First-principles data

DFT-r2SCAN predicts that Y2MnPt3Ga4 [P-4m2] has an average Bader charge of Y of 1.82 e, an average Bader charge of Mn of 0.52 e, an average Bader charge of Pt of -1.63 e and an average Bader charge of Ga of 0.18 e.
DFT-r2SCAN predicts that hexagonal La2Ni3Ga6 [#189] has an average Bader charge of La of 1.50 e, an average Bader charge of Ni of -0.72 e and an average Bader charge of Ga of -0.14 e.
DFT-r2SCAN predicts that ZrRhAuZn [I-4m2] has an average Bader charge of Zr of 1.70 e, an average Bader charge of Rh of -0.80 e, an average Bader charge of Au of -1.04 e and an average Bader charge of Zn of 0.14 e.
r2SCAN+U predicts that tetragonal K3Cu2CoF9 [#123] has an average Bader charge of K of 0.90 e, an average Bader charge of Cu of 1.45 e, an average Bader charge of Co of 1.55 e and an average Bader charge of F of -0.79 e.
DFT-r2SCAN predicts that orthorhombic Hf4MnN2 [#63] has an average Bader charge of Hf of 1.43 e, an average Bader charge of Mn of -1.80 e and an average Bader charge of N of -1.96 e.
DFT-r2SCAN gives orthorhombic ordered Ba0.5Sr0.5CuSn2 [#38] an average Bader charge of Ba of 1.23 e, an average Bader charge of Sr of 1.40 e, an average Bader charge of Cu of -0.40 e and an average Bader charge of Sn of -0.46 e.
DFT-r2SCAN predicts that Cr19S30 [P-1] has an average Bader charge of Cr of 1.40 e and an average Bader charge of S of -0.89 e.
r2SCAN+rVV10 gives C13H13BrN2O4 [P-1] an average Bader charge of C of 0.11 e, an average Bader charge of H of 0.15 e, an average Bader charge of O of -0.74 e, an average Bader charge of N of -0.17 e and an average Bader charge of Br of -0.08 e.
DFT-r2SCAN gives cubic double perovskite Ba2HoTaO6 an average Bader charge of Ba of 1.59 e, an average Bader charge of Ho of 2.17 e, an average Bader charge of Ta of 3.00 e and an average Bader charge of O of -1.39 e.
DFT-r2SCAN gives orthorhombic Sc3RhGaAl2Sn2 [#38] an average Bader charge of Sc of 1.50 e, an average Bader charge of Rh of -2.93 e, an average Bader charge of Ga of -0.26 e, an average Bader charge of Al of 1.30 e and an average Bader charge of Sn of -1.95 e.
r2SCAN+U gives monoclinic PuO2(SO4) [#14] an average Bader charge of Pu of 2.85 e, an average Bader charge of S of 4.12 e and an average Bader charge of O of -1.16 e.
DFT-r2SCAN gives orthorhombic Sc7Zr2 [#63] an average Bader charge of Sc of 0.78 e and an average Bader charge of Zr of -2.55 e.